First-principles data

Calculations on a Tc-on-Si substitution in zinc-blende SiGe (an ordered alloy, in its lowest form at each charge) with DD-r²SCAN (remark: not checked against measurements) yield a relaxation volume ΔV_rel of the -1 charge state, Fermi energy at the valence band edge of 2.0 Å³, a relaxation volume at charge -1, Fermi level at the bottom of the conduction band of 4.6 Å³, a slope of defect formation energy vs. (001) biaxial tensile strain, charge state -1, Fermi level at VBM of -14 meV/% and a slope of defect formation energy vs. tensile strain, uniaxial stress along [110], charge -1, Fermi level at the valence band edge of -7 meV/%. Calculations on a Ca-on-Al substitution adjacent to a Ca-on-Al substitution in alpha-Al2O3 [R-3c] (in its lowest form at each charge) with DD-r²SCAN (remark: not checked against measurements) yield a relaxation volume in charge state 0 of 24.5 Å³, a rate of change of formation energy with (001) in-plane biaxial tensile strain at charge 0 of -814 meV/%, a dE_f/dε for uniaxial stress ∥ [100] (ε > 0 in tension, q = 0, min. over orientations) of -352 meV/% and a highest slope of formation energy vs. tensile strain among defect orientations, uniaxial stress along [100], charge 0 of -234 meV/%. Calculations on Sc on In's site next to a vacancy of In in bixbyite In2O3 [Ia-3] (in the lowest form on its migration path) with HSE06 (remark: a rival form or path lies close; not checked against measurements) yield a relaxation volume ΔV_rel of the -3 charge state, Fermi energy at the valence band edge of 7.2 Å³ and a relaxation volume at charge -3, Fermi level at the bottom of the conduction band of -10.7 Å³. With DD-r²SCAN, we obtain for a Zn-on-Ga substitution adjacent to the Ga self-interstitial in monoclinic Ga2O3 (in its lowest form at each charge) (remark: not checked against measurements) a relaxation volume ΔV_rel of the +2 charge state, Fermi energy at the valence band edge of 14.8 Å³, a relaxation volume at charge +2, Fermi level at the bottom of the conduction band of 29.2 Å³, a slope of defect formation energy vs. (001) biaxial tensile strain, charge state +2, Fermi level at VBM of -184 meV/% and a slope of defect formation energy vs. tensile strain, uniaxial stress along [100], charge +2, Fermi level at the valence band edge of -120 meV/%. Calculations on a La-on-Hf substitution adjacent to a W-on-Hf substitution in HfZrO4 [Pc] (an ordered alloy, in its lowest form at each charge) with HSE06 (remark: not checked against measurements) yield a relaxation volume ΔV_rel of the +1 charge state, Fermi energy at the valence band edge of 9.9 Å³, a relaxation volume at charge +1, Fermi level at the bottom of the conduction band of 11.6 Å³, a slope of defect formation energy vs. (001) biaxial tensile strain, charge state +1, Fermi level at VBM of -200 meV/% and a slope of defect formation energy vs. tensile strain, uniaxial stress along [100], charge +1, Fermi level at the valence band edge of -90 meV/%. With r2SCAN, we obtain for C at a vacancy of Ni near Ni on Al's site in trigonal Ni2Al3 [P-3m1] (replacing one 2d Al atom) (remark: another form has nearly the same energy) a relaxation volume in a 180-site supercell of -5.8 Å³, a distance from the point-defect atom to the closest nickel atom of 1.78 Å and a Bader charge of the C defect atom of -1.99 e. With DD-r²SCAN, we obtain for a substitutional Pt dopant adjacent to Li at an interstitial site in Si-I (in its lowest form at each charge) (remark: the spin is unsure) a relaxation volume ΔV_rel of the +1 charge state, Fermi energy at the valence band edge of 3.9 Å³, a relaxation volume at charge +1, Fermi level at the bottom of the conduction band of 1.2 Å³, a lower bound over defect orientations of the formation energy change per unit tensile biaxial strain in the (001) plane, charge +1, Fermi level at VBM of -110 meV/%, a largest (most positive) strain derivative of the formation energy among defect orientations, (001) biaxial tension, charge state +1, Fermi level at the valence band maximum of 9 meV/%, a strain derivative of the defect formation energy for uniaxial stress along [110] (tensile strain positive), charge state +1, EF at the VBM, minimum over defect orientations of -134 meV/% and a formation energy change per unit tensile strain under [110] uniaxial stress, highest value over orientations, q = +1, EF at the valence band maximum of 31 meV/%. With r2SCAN, we obtain for He interstitial migration in tetragonal NbAl3 [I4/mmm] (at the highest saddle for diffusion within the (001) plane, He next to 3 Al and 1 Nb) (remark: rough, from a coarse k-mesh) a defect relaxation volume of 9.2 Å³.